Simulation summary

| compound | symmetry | system | theory | remark | result |
|---|---|---|---|---|---|
| 4H-silicon carbide | - | substitutional Al on the C site, 4H, Al displaced from the h C lattice site like an interstitial adjacent to a vacancy, +3 charge state, 2 unpaired electrons, no free-carrier scattering, defect density 1×10²⁰ /cm³, directional average | r2SCAN + T-matrix and Boltzmann transport | this method missed its lab check on dopants that give free carriers; the defect's scattering is probably a little low; leaves out scattering by the defect's spin or reorientation | lattice thermal conductivity at 300 K with defect scattering from force-constant changes only 158 W/(m·K) |
| alpha-Ga2O3 | R-3c | interstitial Zn, charge +2, no free-carrier scattering, 1e20 defects/cm³ | PBEsol (partly with r2SCAN force constants) + T-matrix and Boltzmann transport | the same calculation in r2SCAN missed its lab check on dopants that give free carriers; the defect's scattering is probably a little low | κ_lat perpendicular to c at 300 K 12.0 W/(m·K); c-axis lattice thermal conductivity κL at 300 K 12.5 W/(m·K) |